Simulation summary

Zn3BeS4 in No. 156, under biaxial strain of +2% in the (11-20) plane by PBEsol+D3 => me* 0.20 mₑ
MoSSe in No. 187 by r2SCAN+rVV10 => me* 0.62 mₑ
BiSbSeTe2, sheet by rVV10 => me* 0.09 mₑ
MgCdZn2O4 in P3m1, +1% biaxial strain in the (11-20) plane by PBEsol => me* 0.15 mₑ